Simulation summary

Si₃GeSn₂ (space group I4̄m2, No. 119)
functional: SevenNet-l3i5 (machine-learned potential)
lowest optical phonon at the zone centre (negative if imaginary): 76.43 cm⁻¹

ordered Si₀.₅Ge₀.₅ (space group Ama2, No. 40), +1.6% axial strain along [100] at fixed cross-section
functional: Tersoff (force field)
lowest optical phonon at the zone centre (negative if imaginary): 123.7 cm⁻¹

VN (space group P63/mmc), -2% biaxial strain in the (0001) plane
functional: DFT-r2SCAN
lowest optical phonon at the zone centre (negative if imaginary): 296.4 cm⁻¹

ordered GaP₀.₅As₀.₅ (space group P3m1, No. 156)
functional: PBE+D3
lowest optical phonon at the zone centre (negative if imaginary): 61.89 cm⁻¹

L12 InMg₃
functional: AM05
lowest optical phonon at the zone centre (negative if imaginary): 129.5 cm⁻¹

BaIrAgIn2 (space group I4mm)
functional: PET-MAD-S 1.6 (machine-learned potential)
lowest optical phonon at the zone centre (negative if imaginary): 65.39 cm⁻¹

ZrWSe2S2 (space group P3m1)
functional: GFN1-xTB (tight binding)
remark: doubtful: it relaxed to a cell whose proportions differ from the given one's by over 8%
lowest optical phonon at the zone centre (negative if imaginary): 21.39 cm⁻¹

TlGaPAs (space group Pmm2)
functional: MACE-MPA-0 (machine-learned potential)
lowest optical phonon at the zone centre (negative if imaginary): 47.68 cm⁻¹